Calculated properties

- W_Ga+H near the a-SiO2/a-InGaZnO4 interface (model 2), distance from interface 1 into the amorphous InGaZnO4: 1.8 Å: TASK (remark: one site in one model; the glass itself may hold the carrier; the passivant doesn't stay bonded at the defect; includes a wider rearrangement of the stack; not checked against measurements) Fermi level above the amorphous InGaZnO4 VBM at which charge states +1 and 0 have equal formation energy 2.22 eV
- Sn on Ga's site with added F near the interface of amorphous HfO2 on amorphous InGaZnO4, 1.1 Å into the amorphous InGaZnO4 from interface 1: TASK (remark: one site in one model; a metastable level in HSE06; the glass itself may hold the carrier; includes a wider rearrangement of the stack; the same calculation in HSE06 missed its lab check) Fermi level above the amorphous InGaZnO4 VBM at which charge states +1 and 0 have equal formation energy 0.65 eV
- Ti-on-Ga substitutional defect near the amorphous Al2O3/amorphous InGaZnO4 heterointerface, z = 0.5 Å into a-InGaZnO4 (z = 0 at interface 2), bonding neighbors: 5 O: HISS (remark: one site in one model; one charge is only metastable; the glass itself may hold the carrier) Fermi level above the amorphous InGaZnO4 VBM at which charge states +1 and 0 have equal formation energy 3.66 eV